Simulation summary

BaNbP$_2$O$_8$ (C2/m, no. 12), S on the O site (site 2 of 3), 1 of 24 replaced / SCAN+rVV10 (remark: doubtful: the average over energy may be far from the value at the Fermi level itself, and can even change the other way) / density of states within about 0.4 eV of the Fermi energy: 0.442 states/eV per atom
LaTaN$_2$O (Pbcm, no. 57) / vdW-DF (remark: doubtful: it includes the strain energy of another functional's geometry) / formation enthalpy: -2.26 eV atom⁻¹
MgSe$_2$ (C2/m, no. 12), (100) surface, d$_{slab}$ = 9.2 Å / MS0 / calculated E$_g$ (direct): 0.758 eV
Mg$_3$Y$_4$Ir (P4/mmm, no. 123), Ca on the Y site (14-fold site), 1 of 16 replaced / HSE06 / substitutional energy: 0.26 eV
W$_2$MoSiC$_4$ (P3m1, no. 156), (11-20) surface, d$_{slab}$ = 6.2 Å / r²SCAN (remark: doubtful: the cells may differ in a second way, such as a distortion that only some of them made, so their differences needn't come from the stated change) / vacuum work function: 4.61 eV
CaSn$_2$Bi$_2$ (R-3m, no. 166) / r²SCAN+D3(BJ) (remark: doubtful: it includes the strain energy of another functional's geometry) / formation enthalpy: -0.32 eV atom⁻¹
CaZn$_{11}$ (I4$_1$/amd, no. 141) / r²SCAN / density of states within about 0.4 eV of the Fermi energy: 0.182 states/eV per atom
Cs$_2$TeOF$_4$ (Cmcm, no. 63) / r²SCAN+D3(BJ)-ATM / calculated widest DOS gap near the Fermi level E$_F$: 5.696 eV / calculated electronic gap between occupied and empty levels: 5.696 eV
wolframite-type GaNbO$_4$ / PBEsol / K$_0$: 204 GPa
FeCo4Pt5 (Pmmm), (110) surface, 4.3 Å film / r²SCAN (remark: doubtful) / spin polarisation near the Fermi level: -65.26 %
alpha-TeVO$_4$, (001) surface, d$_{slab}$ = 18.1 Å / optPBE-vdW / conduction band minimum below the vacuum level: 4.53 eV
K$_2$AcLaS$_4$ (P2/m, no. 10) / DD-r²SCANH / calculated widest DOS gap near the Fermi level E$_F$: 4.463 eV / calculated electronic gap between occupied and empty levels: 4.463 eV
Cu$_2$SnTe$_3$ (Imm2, no. 44), (010) surface, d$_{slab}$ = 12.9 Å / HSE06 (remark: doubtful) / conduction band minimum below the vacuum level: 4.51 eV
Y$_2$ZrN$_3$ (I4/mmm, no. 139) / r²SCAN / density of states within about 0.4 eV of the Fermi energy: 0.185 states/eV per atom
CuAl2-type Ta2Ni (I4/mcm), (100) surface, 6.2 Å film / r²SCAN / vacuum work function: 3.54 eV
SbS (P-3m1, no. 164), Bi on the Sb site (site 2 of 3), 1 of 18 replaced / r²SCAN+D3(BJ) / mean distance between the dopant and its 6 nearest neighbours: 2.844 Å